DFT results

We ran r2SCAN meta-GGA on ErZrSb (I4/mmm) and found that its antimony 5p occupation number per atom is 3.7 and its EF-referenced center of mass of the occupied Sb 5p partial DOS is -3.35 eV.
When C₉H₉N₃O₆RbS₂V (P1̄) is calculated with HSE06 hybrid DFT, the calculated minimum direct band gap is 2.71 eV and the calculated energy gap including spin-orbit interaction is 2.71 eV.
When Rh₂PdSn (Fm3̄m) is calculated with r2SCAN meta-GGA, the net spin moment is 0.18 μ_B/atom.
We ran HSE06 hybrid DFT on GeTe2 (C2/c) and found that its calculated E_gap is 0.00 eV. In the lab, GeTe2 (phase not stated) shows an optical gap of 0.7 eV (film, crystallised by annealing at 200 C, 100 nm thick, Tauc plot).
When Pd5PtAl2 (Pbam) is calculated with r2SCAN meta-GGA, the intraband plasma frequency is 4.72 eV, the rms Fermi velocity ⟨v_F²⟩^(1/2) is 4.08 ×10⁵ m/s, the figure of merit ρ0λ is 10.6 ×10⁻¹⁶ Ω m², the min. plasma freq. is 4.59 eV, the highest plasma frequency ωp in any direction is 4.81 eV and the resistivity–mean free path product along the best axis is 10.3 ×10⁻¹⁶ Ω m².
When V₄O₃F₉ (P1) is calculated with r²SCAN+U, the E_hull is 3 meV/atom and the D_calc is 3.50 g cm⁻³.
We ran r²SCAN shifted to the HSE06 gap on CuPt-ordered InGaP2 (R3m) and found that its calculated excess of the optical onset over the energy gap is 0.17 eV, its E_onset (direct absorption, α = 10/μm) is 2.93 eV, its α at 589 nm (direct transitions only) is 2.4 per μm and its theoretical maximum power conversion efficiency of a 0.5 μm thick solar cell from direct absorption is 26.2 %.
We ran r2SCAN meta-GGA on MgAg4Ga3 (C2/m) and found that its silver 4d occupation number per atom is 9.8, its EF-referenced center of mass of the occupied Ag 4d partial DOS is -5.34 eV, its gallium 4s occupation number per atom is 1.4, its EF-referenced center of mass of the occupied Ga 4s partial DOS is -6.16 eV, its gallium 4p occupation number per atom is 2.5 and its EF-referenced center of mass of the occupied Ga 4p partial DOS is -3.47 eV.
We ran r²SCAN+rVV10 shifted to the HSE06 gap on SrLaCuTeSe₂ (Cmcm) and found that its na(589 nm) is 2.89, its refractive index for 589 nm light polarised parallel to the b-axis is 2.79 and its refractive index at 589 nm for light polarized along c is 2.90.
We ran r²SCAN+rVV10 on C₉H₅BrO₂ (P2₁) and found that its E_hull is 294 meV/atom, its atomisation energy per atom is 5.34 eV atom⁻¹ and its D_calc is 2.05 g cm⁻³.
When La₂Ni₄Ge₃P (P4mm) is calculated with r2SCAN meta-GGA, the atomic volume is 16.8 Å^3/atom.
When Ba₂WF₈ (C2/m) is calculated with r²SCAN+U, the me* is 27.00 m_e.
We ran r²SCAN+rVV10 on Rb₂YInI₆ (R3) and found that its rubidium 4p occupation number per atom is 6.0, its Rb 4p-band center vs. VBM (occupied states) is -10.75 eV, its yttrium 4d occupation number per atom is 1.8, its indium 5s occupation number per atom is 1.9, its In 5s-band center vs. VBM (occupied states) is -2.61 eV and its indium 5p occupation number per atom is 1.0.
When Ba8Pt3Ag2 (C2/m) is calculated with r2SCAN meta-GGA, the barium 5p occupation number per atom is 6.0, the EF-referenced center of mass of the occupied Ba 5p partial DOS is -14.30 eV, the platinum 5d occupation number per atom is 9.5, the EF-referenced center of mass of the occupied Pt 5d partial DOS is -2.99 eV, the silver 4d occupation number per atom is 9.9 and the EF-referenced center of mass of the occupied Ag 4d partial DOS is -5.03 eV.
When Ti₂Fe₂Cu₂GaAl (P4̄m2) is calculated with r2SCAN meta-GGA, the net spin moment is 0.00 μ_B/atom.
When Ba4SbP (P4/mmm) is calculated with r²SCAN+rVV10, the barium 5d density of states at the Fermi energy per eV per barium atom is 0.61, the antimony 5s density of states at the Fermi energy per eV per antimony atom is 0.021, the antimony 5p density of states at the Fermi energy per eV per antimony atom is 0.082 and the phosphorus 3p density of states at the Fermi energy per eV per phosphorus atom is 0.073.
When K2LiU2S6 (C2/m) is calculated with r²SCAN+rVV10, the E_hull is 0.0 meV/atom, the atomisation energy per atom is 4.76 eV atom⁻¹ and the D_calc is 4.17 g cm⁻³.
When HgZn₂PuO₆ (P1) is calculated with r2SCAN meta-GGA, the magnetization is 0.17 T.
When CaFe₃Ge₂ (P6₃/mmc) is calculated with r2SCAN meta-GGA, the atomic volume is 16.5 Å^3/atom.
When Ca8InGa2 (Immm) is calculated with r2SCAN meta-GGA, the indium 5s occupation number per atom is 1.6, the EF-referenced center of mass of the occupied In 5s partial DOS is -5.26 eV, the indium 5p occupation number per atom is 4.0, the EF-referenced center of mass of the occupied In 5p partial DOS is -1.22 eV, the gallium 4s occupation number per atom is 1.6 and the EF-referenced center of mass of the occupied Ga 4s partial DOS is -5.81 eV.
When RbNpWO₆ (Imma) is calculated with r2SCAN meta-GGA, the absolute value of the spin moment μS at the Np site (SOC included) is 1.63 μ_B and the total spin magnetization with SOC is 1.87 μB per formula unit.
When NaCaF3 (Pnma) is calculated with HSE06 hybrid DFT, the calculated E_gap is 8.75 eV.
We ran r²SCAN + SOC on KCaVO₄ (Cmcm) and found that its magnitude of the valence-band spin splitting is 0.00 meV, its valence-band spin-splitting coefficient α is 0.00 eV Å, its conduction-band spin splitting Δc is 0.00 meV and its linear spin-splitting coefficient of the conduction band is 0.00 eV Å.
When Ni₂AgGa₂ (P4/mbm) is calculated with r2SCAN meta-GGA, the calculated E_gap is 0.00 eV.
We ran r2SCAN meta-GGA on LiPaNS (R3̄m) and found that its sulfur 3p occupation number per atom is 4.9 and its S 3p-band center vs. VBM (occupied states) is -4.18 eV.
When CsSbO₃ (R3̄) is calculated with r²SCAN+rVV10, the principal EFG component Vzz at the Cs site is -5.72 ×10²¹ V/m², the electric field gradient asymmetry η at the cesium nucleus is 0.00, the Cs quadrupolar coupling magnitude is 0.475 MHz, the highest nuclear quadrupole resonance frequency of cesium is 0.102 MHz, the principal EFG component Vzz at the Sb site is 1.32 ×10²¹ V/m² and the electric field gradient asymmetry η at the antimony nucleus is 0.00.
We ran r2SCAN meta-GGA on MnSc2NpO8 (Cmmm) and found that its me* is 2.40 m_e.
When ScNiB2 (Pnma) is calculated with r2SCAN meta-GGA, the N(EF) is 0.35 per eV per atom.
When TmPO4 (I41/amd) is calculated with r²SCAN shifted to the HSE06 gap, the refractive index extrapolated to infinite wavelength is 1.73, the optical permittivity ε_opt is 3.00, the index of refraction n for 589 nm light is 1.74, the zero-frequency electronic birefringence Δn(0) is 0.069, the refractive-index anisotropy at 589 nm is 0.071 and the νd is 77. When it is measured, the refractive index is 1.849 (at 589 nm, along c).
When Sc₃Zr₃FeBi₂ (P6̄2m) is calculated with r2SCAN meta-GGA, the Sc local moment is -0.17 μ_B, the Zr local moment is -0.07 μ_B and the Fe local moment is 2.47 μ_B.
We ran r²SCAN+rVV10 on C₁₀H₁₆Cl₄CoN₆O₂ (C2/c) and found that its principal EFG component Vzz at the Co site is 2.60 ×10²¹ V/m², its electric field gradient asymmetry η at the cobalt nucleus is 0.39, its Co quadrupolar coupling magnitude is 26.4 MHz, its highest nuclear quadrupole resonance frequency of cobalt is 5.57 MHz, its principal EFG component Vzz at the O site is -13.7 ×10²¹ V/m² and its electric field gradient asymmetry η at the oxygen nucleus is 0.51.
We ran r2SCAN meta-GGA on HfZr2Co2Pd2As4 (Pm) and found that its worst-axis resistivity scaling figure of merit ρ0 × λ is 101 ×10⁻¹⁶ Ω m².